Computed values

SrVTeO6 (P-31c), at 300 K; DFT (r2SCAN); lattice heat conductivity: 3.5 W/(m·K); lattice thermal conductivity κ_l in the absence of isotopic disorder: 3.5 W/(m·K); lattice thermal conductivity κ_L for 100 nm grains: 2.7 W/(m·K); thermal diffusivity α (lattice only): 1.5 mm²/s; heat capacity at constant volume (C_v): 2.26 MJ/(m³ K); heat-capacity-weighted anharmonic linewidth-to-frequency ratio in percent: 3.5
orthorhombic ZnSrBaP₂ (Cmc2₁), electron carriers; r2SCAN+SOC (remark: The undoped crystal's own electrons and holes change the coefficient by 10 μV/K or more up to 10¹⁸ per cm³ at 900 K, and the second set's often at heavier doping and lower temperature too. Those values hang on the gap, and on giving electrons and holes the same relaxation time. r2SCAN usually makes a gap too narrow. HSE06 gives these bands a gap of 1.28 eV); highest power factor normalised by the relaxation time at 300 K: 4.0 ×10¹⁰ W/(m K² s); highest power factor normalised by the relaxation time at 600 K: 12 ×10¹⁰ W/(m K² s); highest power factor normalised by the relaxation time at 900 K: 21 ×10¹⁰ W/(m K² s)
hexagonal ZnIn2S4 (P-3m1); r2SCAN and r2SCAN+rVV10; static dielectric constant κ: 10.5
Cu4CrSe4 (I-42m); DFT (r2SCAN); high-frequency edge of the phonon DOS: 278 cm-1; phonon band center: 146 cm-1; Debye temperature Θ_D based on the mean phonon frequency ⟨ω⟩: 279 K; largest gap in the vibrational density of states (VDOS): 53 cm-1; ZPVE: 27.1 meV/atom; specific heat capacity at constant volume c_V (T = 298 K): 0.344 J/g·K